Formula & System & Theory & Remark & Minimum log10 ratio of the uptake rate on Ru(0001) to that on HfO$_{2}$ at 150 °C & Minimum log10 ratio of the uptake rate on Ru(0001) to that on HfO$_{2}$ at 250 °C & Minimum log10 ratio of the uptake rate on Ru(0001) to that on HfO$_{2}$ at 350 °C & Upper bound for the uptake rate on Ru(0001) relative to that on HfO$_{2}$, as log10, at 150 °C & Upper bound for the uptake rate on Ru(0001) relative to that on HfO$_{2}$, as log10, at 250 °C & Upper bound for the uptake rate on Ru(0001) relative to that on HfO$_{2}$, as log10, at 350 °C \\
\hline
bare Ru(0001) versus amorphous HfO2 with 6.7 OH per nm² & initial uptake of tetrakis(dimethylamido)hafnium after the inhibitor acetylacetone (enol) (100 Pa; a full layer wherever it stays), precursor at 10 Pa & transition-state theory on optB88-vdW//r2SCAN+rVV10 (no better than guessing on published processes) & r2SCAN+rVV10 missed its lab check on sticking probabilities; first steps on ideal surfaces, not a film's selectivity; one patch of a glass that a learned potential made; the limits are for a further step that takes 1 s or no time; this approach missed its lab check on selectivity; uptake on HfO2 may be too low & 9.1 & 7.3 & 6.1 & 15.2 & 15.0 & 13.3 \\